DFT results

* (Nd, Al) co-substituted perovskite BaTiO₃ (6 Nd on Ba sites and 6 Al on Ti sites per 8 formula units), one quasi-random realization, no residual stress: HSE06 on r2SCAN+rVV10 geometries (remark: not checked against measurements; the frozen 4f shell biases this method) E − 0.25 E(perovskite BaTiO₃) − 0.75 E(perovskite NdAlO₃) 177.4 meV per formula unit